DFT results

RPBE//rev-vdW-DF2 run on CNC(CH3)NCO adsorbed on the Ir(111) surface (remark: the same calculation in rev-vdW-DF2 missed its lab check) finished: E_f (vs. CH4(g), NH3(g), H2O(g), H2(g)) = 6.80 eV